Calculated properties

Q: What does PBEsol give for Ge5Si in P3m1, #156 (at a pressure of 1.5 GPa)?
A: The volume strain ε_V is -1.926 %.

Q: What does r2SCAN give for TaNbO5 in P2/m, #10 ((100) biaxial strain, ε = -1%)?
A: The average volume per atom is 12.2 Å3/atom.